Calculated properties

crystal, symmetry, system, method, remark, computed band gap [eV]
tetragonal cadmium hafnium oxide (CdHfO3), I4/mcm, -, DD-r2SCANH, -, 3.1
orthorhombic NiAuSn8 intermetallic, C222, -, r2SCAN+rVV10, -, 0.0
trigonal In2Al2NP3, P3m1, cell parameters taken from Ga2Al2NP3, hybrid DFT (HSE06), -, 0.3
hexagonal cerium nickel germanide (CeNiGe), P63/mmc, -, DFT (PBEsol), doubtful: the gap is so narrow that the bands may be crossed or inverted, 0.1